Computed values

formula	space group	system	functional	remark	surface energy per unit area [J/m²]
(120) Hf2SnSb3 surface	#31	-	r2SCAN+rVV10	-	1.07
(010) Tc3Fe13 surface	#38	-	r2SCAN meta-GGA	-	2.58
(311) sulvanite Cu3NbTe4 surface	-	-	r2SCAN+rVV10	may be polar	0.71
YNi4Ge2	P42/mnm	(301) surface, no spin	r2SCAN meta-GGA	-	1.69
(100) Ga3SiCN3 surface	#31	-	r2SCAN+rVV10	-	2.36
(001) CuSbAs2 surface	#122	-	r2SCAN+rVV10	-	0.63
(10-10) BaCu2GeS4 surface	#152	-	r2SCAN meta-GGA	-	0.57
(111) Pr2MgSb4 surface	#115	-	r2SCAN+rVV10	-	0.80